formula  symmetry  functional  result
orthorhombic Sr4CoTiO8  Cmmm  hybrid DFT (HSE06)  electronic permittivity 4.89; refractive index 2.21; birefringence 0.064; reflectance below the gap 0.142; electronic polarisability 24.6 Å³ per formula unit
BaFeSn2F8  P-1  r²SCAN+U and HSE06  static dielectric constant 14.0